Computed values

- clean Ru(0001) compared with amorphous HfO2 with an OH density of 6.7 nm⁻², initial uptake of (cyclopentadienyl)tris(dimethylamido)hafnium after the inhibitor bis(dimethylamino)dimethylsilane (100 Pa; a layer with a one-molecule gap in each cell wherever it stays), precursor at 10 Pa: transition-state theory on optB88-vdW//r²SCAN+rVV10 (no better than guessing on published processes) (remark: r2SCAN+rVV10 missed its lab check on sticking probabilities; first steps on ideal surfaces, not a film's selectivity; one patch of a glass that a learned potential made; this approach missed its lab check on selectivity; uptake on HfO2 is rough; uptake on Ru(0001) may be too high) log10 of the uptake rate ratio of Ru(0001) to HfO2 at 150 °C 0.0, log10 of the uptake rate ratio of Ru(0001) to HfO2 at 250 °C 0.5, log10 of the uptake rate ratio of Ru(0001) to HfO2 at 350 °C 1.1